ωB97M-V//ωB97X-D3(BJ) predicts that the gas-phase ligand exchange Ga(CH3)3 + SiH3N(CH3)2 → Ga(N(CH3)2)(CH3)2 + SiH3CH3 has a κ_Eckart (highest TS, 100 °C) of 1.1, a κ_Eckart (highest TS, 200 °C) of 1, a κ_Eckart (highest TS, 300 °C) of 1 and a κ_Eckart (highest TS, 400 °C) of 1.

ωB97M-V//ωB97X-D3(BJ) gives the gas-phase dissociative ionization e⁻ + MgCl(OEt) → Mg(OEt)⁺ + Cl + 2 e⁻ (remark: not checked against measurements) a 0 K thermochemical limit for the reaction of 12.06 eV.

r²SCAN with HSE06 band edges gives Hf on Zr's site in monoclinic ZrO2 [P21/c] (with the pure elements as reservoirs) (remark: not checked against measurements) a formation energy with the Fermi level at midgap of -0.16 eV and a stable charge state q at midgap EF of 0.00 e.

r2SCAN gives interstitial P (P_i) diffusion in Al2Cu [No. 140] (highest TS for [001] diffusion, P coordination: 5 Al + 4 Cu) a partial charge on phosphorus from Bader analysis of -2.08 e and a phosphorus atomic volume V from Bader partitioning of 22.8 Å^3.

r²SCAN+rVV10 predicts that Pca2₁ ZrO2 with 3.12% Ca on cation sites, compensated by vacancies on 1.56% of O sites (film constrained in plane to the (111) net of the polar phase, biaxially strained by +1%, own lowest-energy orientation, alloy modeled by one Zr31CaO63 SQS) has an average Bader charge of Ca of 1.58 e, an average Bader charge of Zr of 2.69 e and an average Bader charge of O of -1.35 e.

r²SCAN-D4//ωB97X-D3(BJ) predicts that the gas-phase dissociative ionization e⁻ + CH2CHO → CH2=C=O⁺ + H + 2 e⁻ (parent molecule: vinoxy radical) (remark: not checked against measurements) has a 0 K thermochemical limit for the reaction of 11.04 eV.

HSE06 (relaxed in HSE06) predicts that O-site vacancy in 1:1 In:Zn amorphous oxide (cation atomic ratio) (Fermi level at the conduction band edge, relative to ½O2) (remark: a learned potential made the glass; not checked against measurements) has a spread (σ) between samples of the lowest formation energy plus long-range migration barrier, charge +2 of 0.26 eV.

transition-state theory on r²SCAN on r²SCAN+rVV10 geometries gives one HF molecule in non-crystalline sp² BN (remark: not checked against measurements; the glass is a bond-switching model; may hold only below about 10^2 Pa; for the intact gas, which may also react with the glass; may be too low, as a cell with no path isn't counted; uncertain by an order of magnitude or more; a real film may be far more permeable; in some cells the gas reacts beyond the saddle) a base-10 logarithm of the dilute-gas permeability P in mol/(m s Pa) at 25 °C, median across 2 cells of -38.5.